Calculated properties

When the (110) surface of Rh4Cu (I4/m) (4.2 Å film) is calculated with rev-vdW-DF2, the density of states N(E) averaged over approximately EF ± 0.2 eV is 2.274 states/eV per atom. We ran r2SCAN on MoTa (C2/m, monoclinic) and found that its density of states N(E) averaged over approximately EF ± 0.2 eV is 0.622 states/eV per atom. We ran PBEsol on the (001) surface of YbAuIn2 (Cmcm) (15.0 Å film) (remark: doubtful) and found that its density of states N(E) averaged over approximately EF ± 0.2 eV is 1.619 states/eV per atom. We ran PBEsol on the (112̄0) face of PtIr₃ (R3̄m, rhombohedral) (5.5-Å-thick slab) and found that its density of states N(E) averaged over approximately EF ± 0.2 eV is 1.661 states/eV per atom.